DFT results

| crystal | symmetry | system | theory | remark | result | lab value |
|---|---|---|---|---|---|---|
| B₂PAs | I4̄2d, No. 122 | +0.8% biaxial strain in the (100) plane | PBE0-1/3 | - | calculated band gap 2.94 eV | - |
| ordered Mo₀.₅W₀.₅Rh₃ | P6̄m2, No. 187 | - | HSE06 | - | volume 13.8 Å³/atom | - |
| ordered In₀.₅Al₀.₅P | I4̄2d, No. 122 | - | HSE06 | - | calculated band gap 2.35 eV | In0.5Al0.5P (alloy, F-43m): smallest direct gap = 2.61 eV (film, 6e+17 carriers per cm³, p-type cladding layer in laser structure, photoreflectance) |
| SnSb₂Te₄ | R3̄m, No. 166 | -1.2% biaxial strain in the (0001) plane | r2SCAN+rVV10 | - | calculated band gap 0.42 eV | - |
| Be₄Se₃O | Amm2, No. 38 | - | AFQMC | - | cohesive energy 4.285 eV/atom | - |
| Sn₂Ge₄Se₂TeS₃ | Cm, No. 8 | - | MACE-MPA-0 (machine-learned potential) | - | formation energy -0.25 eV/atom | - |
| Al₂GaN₂As | P2₁, No. 4 | - | N12 | doubtful | hole mass (harmonic mean over directions) 0.914 m_e | - |
| PtY | Pm3̄m, No. 221 | - | r2SCAN | - | lattice constant a 3.482 Å; density 11.17 g/cm³; mean distance to the nearest neighbour 3.016 Å | - |